First-principles data

[r²SCAN+rVV10, from the Fermi surface] monoclinic CsTa3Te3 [P21/m, no. 11]: mean plasma frequency = 2.11 eV
[r²SCAN, from the Fermi surface] Sr3Al2Ge2 [Immm]: mean plasma frequency = 2.32 eV
[r²SCAN, from the Fermi surface] Y2PBr2 [P-3m1]: mean plasma frequency = 3.40 eV
[r²SCAN+rVV10, from the Fermi surface] monoclinic BaGe2N2Sr2 [P21/m, no. 11]: mean plasma frequency = 2.19 eV
[r²SCAN, from the Fermi surface] cubic AuMgSb [F-43m, no. 216]: mean plasma frequency = 2.59 eV
[r²SCAN+rVV10, from the Fermi surface] orthorhombic Al5GeNa [Amm2, no. 38]: mean plasma frequency = 5.48 eV
[r²SCAN, from the Fermi surface] AgO [P42/mmc]: mean plasma frequency = 3.34 eV
[r²SCAN, from the Fermi surface] tetragonal Be2CuRu [P4/mmm, no. 123]: mean plasma frequency = 5.89 eV